DFT results

## ScAl2B6 (space group P6/mmm, No. 191), neutral B monovacancy, 54-atom cell, chemical potentials of the pure elements
hybrid DFT (HSE06) results
remark: doubtful: it includes the strain energy of another functional's geometry
energy of formation: 2.72 eV

## Mg7Sb (space group P-6m2), neutral Mg-on-Sb antisite, 48-atom cell, Mg-rich
hybrid DFT (HSE06) results
remark: doubtful: it includes the strain energy of another functional's geometry
energy of formation: 0.22 eV

## AgCu7 (space group P2/m, No. 10), neutral Cu monovacancy (site 1 of 5), 32-atom simulation cell, Cu-rich chemical potentials
optPBE-vdW results
remark: doubtful: it includes the strain energy of another functional's geometry
energy of formation: 0.84 eV

## Ca3FeN3 (space group P63/m), neutral N vacancy, 28-atom cell, from the pure elements
DFT (r2SCAN) results
energy of formation: 2.55 eV

## Sr3Pd7Si2 (space group C2/m, No. 12), neutral Si monovacancy, 36-atom cell, chemical potentials of the pure elements
DFT (r2SCAN) results
energy of formation: 1.53 eV

## PdSbF6 (space group Fm-3m, No. 225), neutral Pd monovacancy, 32-atom cell, chemical potentials of the pure elements
hybrid DFT (HSE06) results
remark: doubtful: it includes the strain energy of another functional's geometry
energy of formation: -1.59 eV

## CaAu2Zn5 (space group Immm, No. 71), neutral Au-on-Zn antisite defect (10-fold site), 24-atom cell, chemical potentials of the pure elements
hybrid DFT (HSE06) results
remark: doubtful: it includes the strain energy of another functional's geometry
energy of formation: -0.20 eV

## γ-PbGe4O9, neutral Ge monovacancy (site 1 of 3), 28-atom cell, chemical potentials of the pure elements
hybrid DFT (HSE06) results
remark: doubtful: it includes the strain energy of another functional's geometry
energy of formation: 13.16 eV